compound; symmetry; functional; plasma frequency [eV]; rms Fermi velocity [×10⁵ m/s]; resistivity times mean free path [×10⁻¹⁶ Ω m²]; lowest plasma frequency [eV]; highest plasma frequency [eV]; resistivity times mean free path along best axis [×10⁻¹⁶ Ω m²]
Zn5Ga3; No. 119; r2SCAN meta-GGA; 10.20; 15.0; 7.38; 9.41; 10.57; 6.94
Ba3Al2Ge4; No. 12; r2SCAN meta-GGA; 0.58; 3.75; 581; 0.53; 0.64; 477
YBi2WO8; No. 65; r2SCAN meta-GGA; 1.67; 2.33; 43.3; 1.46; 1.94; 34.9
Ba2CoPdO6; No. 12; r2SCAN+U; 0.53; 0.58; 113; 0.19; 0.64; 78.5
Sc5CoNi2In2; No. 127; r2SCAN meta-GGA; 2.36; 2.56; 25.1; 2.20; 2.64; 23.0
Sr3Au3Sn8; No. 12; r2SCAN meta-GGA; 3.36; 5.92; 27.8; 2.16; 4.35; 17.4
TaNi2Te2Se; No. 11; r2SCAN+rVV10; 2.19; 3.33; 37.4; 0.74; 3.49; 15.2
TiMo2CoP4; No. 164; r2SCAN meta-GGA; 3.68; 3.61; 14.1; 3.56; 3.91; 13.9